First-principles data

Within DFT-PBE, InGa3As4 (R3m) is found to have a theoretical density of 5.141 g cm⁻³, a nearest-neighbor distance averaged over all atoms of 2.506 Å, a cell parameter a of 4.143 Å, a unit-cell parameter c of 40.65 Å and an average nearest-neighbor distance at the 4-coordinate As site of 2.540 Å. Within DFT-r2SCAN, AlLaBaO4 (I4mm, no. 107) is found to have a theoretical density of 6.424 g cm⁻³, a nearest-neighbor distance averaged over all atoms of 2.129 Å, a cell parameter a of 3.848 Å, a unit-cell parameter c of 12.82 Å and an average nearest-neighbor distance at the 9-coordinate Ba site of 2.726 Å. Within DFT-r2SCAN, Ca2SiO4 (P-3m1) is found to have a theoretical density of 3.142 g cm⁻³, a nearest-neighbor distance averaged over all atoms of 1.800 Å, a cell parameter a of 5.571 Å, a unit-cell parameter c of 6.773 Å and a minimum Ca–neighbor distance d_min of 2.097 Å. When Ca2SiO4 (P-3m1) is measured, the density is 2.957 g/cm³ (α, 1773 K, X-ray powder diffraction) and a = 5.526 Å (α, 1773 K, X-ray powder diffraction). Within DFT-PBEsol, La2Co2O3Se2 (I4/mmm) (spins alternating (101) planes) is found to have a theoretical density of 7.181 g cm⁻³ and a nearest-neighbor distance averaged over all atoms of 2.270 Å. Within DFT-PBE, Al2GaInSb4 (P-4m2, no. 115) is found to have a theoretical density of 4.770 g cm⁻³, a nearest-neighbor distance averaged over all atoms of 2.720 Å, a cell parameter a of 4.471 Å, a unit-cell parameter c of 12.63 Å and an average nearest-neighbor distance at the 4-coordinate Sb site of 2.738 Å. Within DFT-r2SCAN, Sb4AlGaN6 (Cm) is found to have a theoretical density of 4.926 g cm⁻³, a nearest-neighbor distance averaged over all atoms of 1.972 Å, a cell parameter a of 14.50 Å, a unit cell dimension b of 3.243 Å, a unit-cell parameter c of 9.952 Å and a β (conventional cell) of 105.8 °. Ru3Co (P-6m2, no. 187) was studied in DFT-PBE (remark: doubtful), where its theoretical density equals 11.51 g cm⁻³, its nearest-neighbor distance averaged over all atoms equals 2.600 Å, its cell parameter a equals 2.669 Å, its unit-cell parameter c equals 8.467 Å and its average nearest-neighbor distance at the 12-coordinate Ru site equals 2.650 Å. AlInCu2O4 (P-3m1, no. 164) was studied in DFT-PBE, where its theoretical density equals 5.668 g cm⁻³, its nearest-neighbor distance averaged over all atoms equals 1.916 Å, its cell parameter a equals 3.110 Å, its unit-cell parameter c equals 11.64 Å and its average nearest-neighbor distance at the 6-coordinate In site equals 2.154 Å.